{"compound": "unpassivated Si(111)-2×2 surface with silicon adatoms", "system": "reaction PH3(g) → PH2* + H* (dissociative adsorption; PH2 goes to the Si rest atom and H to the Si adatom) at an adatom and the nearest rest atom (bare Si and bare Si), 1.54 nm² cell", "method": "r²SCAN+rVV10", "R(P-Si) in the transition-state geometry, new bond [angstrom]": 2.31, "R(H-Si) in the transition-state geometry, new bond [angstrom]": 2.22, "transition-state interatomic distance of the P–H bond broken in the reaction [angstrom]": 1.49, "minimum possible magnitude of the imaginary frequency at the saddle point [cm⁻¹]": 78}